DFT results

r2SCAN with spin-orbit coupling gives rhombohedral CuNbBr₃Cl₃ [R3] an overall uniaxial spin fraction at the conduction band minimum in r²SCAN of 63 % and a r2SCAN VBM valley splitting of 0.000 meV.